At the GGA-PBEsol level, the (010) surface of Cu2CdSiSSe3 (Cm) (11.9 Å film) shows a calculated band gap Eg of 1.1 eV.
According to HSE, a (10-10)-oriented PbSnS2 surface (P-3m1) (film thickness 4.7 Å) has an ionization potential (IP) of 5.1 eV.